First-principles data

Sn2GeO6 in P21212, no. 18 by r2SCAN+rVV10 => theoretical bandgap 2.27 eV